DFT results

## RuLi₂Na₂O₄ in No. 12, Zn atom occupying a Li lattice site, substitution level 1/6
PBEsol results
remark: not the ground state
total spin magnetic moment of the cell: 5 μB
largest atomic spin magnetic moment: 1.011 μB

## CuCa₂F₈ in No. 12
r²SCAN results
minimum nearest-neighbour distance: 1.751 Å